Simulation summary

According to DFT-PBEsol, the AuHf$_{2}$(001) surface (space group I4/mmm) (5.8-Å-thick slab) has a mean distance to the closest neighbouring atom of 2.885 angstrom, an extent of the slab's atomic coordinates along the surface normal of 3.571 angstrom and a smallest interatomic separation of 2.885 angstrom.

According to DFT-PBEsol, the BaSi$_{2}$(11-20) surface (space group P6/mmm) (16.4-Å-thick slab) has an electron work function of 3.13 eV.

At the PET-OMat-S (machine-learned potential) level, the (010) surface of TaW (space group Cmme) (9.2 Å film) shows a surface energy per unit area of 2.74 J/m^2.

At the DFT-PBEsol level, the Co$_{6}$Fe(11-20) surface (space group R-3m) (6.1-Å-thick slab) shows a surface energy per unit area of 2.88 J/m^2.

At the LAK level, a neutral Hf-on-Ge antisite in HfTiGe2O8 (space group Immm) (36-atom cell, from the pure elements) (remark: doubtful: it includes the strain energy of another functional's geometry) shows a formation enthalpy of -5.45 eV.

At the PBE+D3(BJ) level, the (11-20) surface of SnPbGe2 (space group P3m1) (4.5 Å film) shows an electron affinity (EA) of 4.21 eV.

According to DFT (LDA), a nanosheet of As$_{2}$Se$_{3}$ (space group C2/m) (N = 4 layers) has an electron affinity (EA) of 4.54 eV.

At the DFT-PBEsol level, Pt4S3Se3Te2 (space group Pm) shows a ΔH$_{f}$ of -0.38 eV/atom.

According to DFT-PBE, the neutral Si$_{\mathrm{Pt}}$ defect (next to 2 Ge and 4 Si) in ordered PtGe$_{0.5}$Si$_{0.5}$ (space group Pmma) (32-site supercell) has a D(E) averaged from about 0.4 eV below to about 0.4 eV above E$_{F}$ of 0.311 states/eV per atom.

At the DFT-PBE level, chalcopyrite SnZnAs$_{2}$ (remark: doubtful: it includes the strain energy of another functional's geometry) shows a ΔH$_{f}$ of -0.18 eV/atom. Experimentally, SnZnAs2 (I-42d) has a formation enthalpy of -58.6 kJ/mol.

At the DFT-PBE level, the Ga$_{\mathrm{Mg}}$ defect in chalcopyrite SnMgAs$_{2}$ (with 12.5% gallium) shows a calculated electronic gap between occupied and empty levels of 0.000 eV.

According to DFT-PBEsol, the B$_{\mathrm{C}}$ defect in Ge$_{7}$C (space group P-3m1) (with 25% boron) has a D(E) averaged from about 0.4 eV below to about 0.4 eV above E$_{F}$ of 0.153 states/eV per atom.

At the DFT-PBEsol level, ordered InBr$_{0.5}$I$_{0.5}$ (space group Amm2) shows a cell length a of 4.586 angstrom, a cell parameter along the b axis of 4.638 angstrom, a cell parameter along the c axis of 12.17 angstrom, a density of 5.601 g/cm^3, a mean distance to the closest neighbouring atom of 3.078 angstrom and a smallest interatomic separation of 3.010 angstrom.

At the BLYP level, the Cu$_{2}$NiPt(010) surface (space group Cm) (7.9-Å-thick slab) shows an electron work function of 4.13 eV.

At the MACE-MPA-0+D3(BJ) (machine-learned potential) level, Al$_{2}$GaInCu$_{4}$O$_{8}$ (space group P2/m) shows a polycrystalline transverse sound velocity of 3.134 km s⁻¹ and a Θ$_{D}$ (elastic) of 466.3 K.

At the HSE06@PBE level, the ordered Mg$_{0.5}$Zn$_{0.5}$Te(11-20) surface (space group P3m1) (4.4-Å-thick slab) shows a calculated direct band gap of 3.607 eV.

According to DFT-PBE, NiPt (space group C2/m) has a cell length a of 3.843 angstrom, a cell parameter along the b axis of 3.845 angstrom, a cell parameter along the c axis of 3.625 angstrom, a density of 15.73 g/cm^3, a mean distance to the closest neighbouring atom of 2.641 angstrom and a mean Ni–neighbor distance (12 nearest neighbors) of 2.667 angstrom.

At the DFT-PBE level, the Al$_{\mathrm{Na}}$ defect in B1 NaH (site fraction 1/16) (remark: doubtful: it includes the strain energy of another functional's geometry) shows a substitution energy of 2.19 eV.

At the DFT-HSE06 level, Sn3Ge2 (space group Cm) (remark: doubtful: the step to a band edge, which was taken from another method's bands, may not hold here) shows a calculated electronic gap between occupied and empty levels of 0.000 eV.

At the DFT-r2SCAN level, NbTaY$_{2}$O$_{8}$ (space group C2) shows a calculated largest energy gap near the Fermi level of 4.120 eV and a calculated electronic gap between occupied and empty levels of 4.120 eV.

According to DFT-PBE, Pd3PtGe2Si2 (space group Pm) (remark: doubtful: it includes the strain energy of another functional's geometry) has a ΔH$_{f}$ of -0.50 eV/atom.

According to r2SCAN+rVV10, a nanosheet of CrBr$_{2}$ (space group C2/m) (1L nanosheet) (remark: not the ground state) has an ionization energy of 5.29 eV.

At the DFT-PBE level, the neutral Sn$_{\mathrm{i}}$ defect in Sn$_{2}$CGe (space group P-4m2) (32-site supercell) shows a largest displacement of a host atom of 1.691 angstrom.

According to DFT-PBE, the Ag$_{2}$Li(0001) surface (space group P-3m1) (13.6-Å-thick slab) has a surface energy per unit area of 0.57 J/m^2.